Simulation summary

Formula; Symmetry; Case; Theory; Remark; Result; measured
trigonal Sn4CuAu3; P-3m1; (0001) biaxial strain, ε = -1%; DFT (PBE); -; "lattice parameter along the a axis 4.315 Å; c 11.07 Å; ρ_calc 10.50 g/cc; mean NN distance 2.762 Å; d_min(Sn–first shell) 2.773 Å; longest Sn–X distance (X = first-shell neighbor) 2.888 Å"; -
ilmenite-type ZnTiO3; R-3; -1.2% biaxial strain in the (11-20) plane; MACE-MPA-0 (machine-learned potential); -; "elastic strain energy 2.640 meV/atom; half-trace of the in-plane stress tensor (compression negative) -3.339 GPa"; -
cubic Ta; Im-3m; -; optB86b-vdW; -; bulk elastic modulus 205 GPa; bulk modulus 196.3 GPa (bcc, polycrystal, 298 K)
Ta3NbN4O4; Cm; -; DFT (PBEsol); -; hole effective mass (harmonic mean over directions) 1.078 m_0; -
BaAlSiH; P3m1; -; DFT (PBEsol); without LO-TO splitting; maximum zone-center phonon frequency (no LO-TO splitting) 1233 cm^-1; -
InGa3Sb4; Pm; -; PET-MAD-S 1.6 (machine-learned potential); -; elastic Debye temperature θ_D 236.0 K; -
Cu3ZnO4; Cmmm; -; DFT (PBEsol); -; ΔE_f -0.65 eV per atom; -
VO2; -; nanosheet; DFT (PBEsol); -; work function 7.74 eV; -
hexagonal MoB2; P6_3/mmc; [1-100] axis strained uniaxially by +1.5%; DFT (r2SCAN); -; theoretical band gap E_g 0.00 eV; unstrained MoB2 (phase not stated): band gap 0 eV (a metal, no gap)
tetragonal Sc2TiAlO6; P4/mmm; -; DFT (r2SCAN); -; total density of states (TDOS) at E_F 0.332 states/eV per atom; -
Pb4GeSeTe4; R3m; +1.6% biaxial strain in the (0001) plane, other dimensions held; MACE-MPA-0 (machine-learned potential); -; "elastic strain energy 3.852 meV/atom; half-trace of the in-plane stress tensor (compression negative) 1.136 GPa"; -
hexagonal NaZnCO3F; P-6m2; pressure: 6 GPa; DFT (r2SCAN); -; ΔV/V_0 -5.764 %; -